First-principles data

Crystal & Theory & Remark & Thermochemical threshold at 0 K [eV] \\
\hline
PbS⁻ formation by electron attachment to gas-phase PbS2 with loss of a neutral sulfur atom & B2GP-PLYP-D3(BJ)//ωB97X-D3(BJ) & not checked against measurements & 0.68 \\